{"formula": "ordered Zn0.5Cd0.5Rh2O4", "sg": "F-43m", "xc": "DFT (LDA)", "formation energy [eV per atom]": -1.3}
{"formula": "α-AuTi3", "sg": "Pm-3m", "xc": "PET-OMAD-S (machine-learned potential)", "formation energy [eV per atom]": -0.3}